Calculated properties

Q: What does hybrid DFT (HSE06) give for MnSn4 in Fmmm?
A: The net magnetic moment μ is 0.00 Bohr magnetons per atom.